Computed values

Ba4CoFeN4 [P-1] by r2SCAN => highest magnetic moment on any atom 1.61 μB, magnetisation μ$_{0M}$ 0.00 T, magnetic energy difference ΔE = E$_{other}$ − E$_{FM}$ (lowest-energy other order) -25 meV per magnetic atom
C$_{5}$N$_{4}$ [R3c] by r2SCAN+rVV10 => total magnetic moment per atom 0.00 μB/atom
Hf$_{5}$B$_{2}$ [C2/m] by r2SCAN => mean atomic volume 17.0 Å^3/atom
NaV(SO$_{4}$)F$_{2}$ [P2$_{1}$/m] by r2SCAN+U => mean atomic volume 13.6 Å^3/atom